First-principles data

orthorhombic AlAuBaGa2 (Imm2) was studied in r2SCAN+SOC, where its E_f equals -0.6 eV/atom.

Within r2SCAN meta-GGA, tetragonal HfN2OZr (I4mm) (at p = 3 GPa) is found to have a volume change of -1.784 %.

Within optPBE-vdW, orthorhombic CdSe2Sn (Pmmn) is found to have a median optical transition energy of 2.414 eV.

Within HSE06 hybrid DFT, tetragonal GaKTe2 (I4/mcm) is found to have a D_calc of 4.597 g cm⁻³, a ⟨d_NN⟩ of 2.867 Å, an a-axis lattice constant of 8.661 Å, a length of lattice vector c of 7.012 Å and an avg. NN distance at the K site (10 neighbors) of 3.650 Å.

α-Zn2V2O7 (C2/c) (+3% biaxial strain in the (001) plane, other dimensions held) was studied in DFT-LDA, where its calculated band gap equals 2.5 eV.

orthorhombic AgBaPdSr (Amm2) (+2% (001) biaxial strain, out-of-plane dimension fixed) was studied in r2SCAN meta-GGA, where its minimum optical phonon frequency ω_min at the Γ point (imaginary modes negative) equals 57.90 cm-1.

Within GGA-PBEsol, tetragonal Ag2AlSbTe4 (I-4) is found to have an E_f of -0.1 eV/atom.

Within DSH+SOC, Pb2GeO4 (P1) (on the lattice of SnPb2O4) is found to have a calculated minimum vertical band gap of 3.105 eV.

Within HSE06 hybrid DFT, HfRhSi2 (Pmn21) is found to have an electronic DOS in a window of about ±0.2 eV centered on the Fermi energy of 0.293 states/eV per atom.

BaAuZn2 (R-3m) was studied in PET-OMAD-S (machine-learned potential), where its bulk modulus B equals 50 GPa.

CdSn4Te5 (I4) was studied in DFT-LDA, where its electronic DOS in a window of about ±0.2 eV centered on the Fermi energy equals 0.108 states/eV per atom.

BaCaAuSb (F-43m) was studied in PBEsol+D3, where its hole conductivity effective mass (directional harmonic mean) equals 0.244 m₀.

Within r2SCAN meta-GGA, cubic CuMoNbZr (F-43m) is found to have an electronic DOS in a window of about ±0.2 eV centered on the Fermi energy of 0.851 states/eV per atom, an average electron speed at the Fermi level of 3.913 10⁵ m/s, a direction-averaged ω_p of 4.781 eV and a (ρλ)_avg over directions of 9.364 10⁻¹⁶ Ω m².

Within r2SCAN meta-GGA, orthorhombic AsIn4PSb2 (Pmm2) ((001)-plane biaxial strain: +1%) is found to have a minimum optical phonon frequency ω_min at the Γ point (imaginary modes negative) of 38.00 cm-1.

monoclinic Al2Hf2Mo3Ta (C2) (in the TaNb2Mo3Al2 lattice) was studied in HSE06 hybrid DFT, where its electronic DOS in a window of about ±0.2 eV centered on the Fermi energy equals 0.616 states/eV per atom.

tetragonal Cd5OTe4 (I-4m2) was studied in GGA-PBEsol, where its E_f equals -0.4 eV/atom.